Computed values

formula, case, functional, remark, result
α-aluminum trifluoride, Cr atom occupying an Al lattice site, DD-RSH-CAM, this method missed its lab check on levels, emission width at 300 K (hole capture at charge -1) 1.02 eV
cuprite (dicopper oxide), Ta atom occupying a Cu lattice site, hybrid DFT (HSE06), -, lowest stable charge -1 e
the gas-phase dissociative electron attachment e⁻ + Cd(OH)2 → Cd(OH) + OH⁻, -, CCSD(T)//ωB97X-D3(BJ), not checked against measurements, thermochemical threshold energy at 0 K 1.75 eV
lone Co adatom on the bare (001) facet of tetragonal W₂N (isotypic with β-Mo₂N), -, r2SCAN+rVV10, "this method missed its lab check on barriers; the adatom is metastable, as it's lower once it enters or rearranges the surface; the slab's magnetism may be an artefact; the surface is metastable, as it has a lower form", hopping diffusion barrier in the easiest direction 0.918 eV